Simulation summary

r²SCAN+rVV10 predicts that ScGe2SbTe5 in P3m1 (at 2 GPa) (remark: doubtful: the gap is so narrow that the bands may be inverted) has a directional harmonic mean hole mass ⟨1/mh*⟩⁻¹ of 0.061 m_0.